First-principles data

At the r2SCAN+rVV10 level, α-P4S4 (C2/c) shows a lattice energy of 108.7 kJ/mol. According to r2SCAN+rVV10, arsenolite (As4O6) (Fd-3m) has a lattice energy of 132.9 kJ/mol.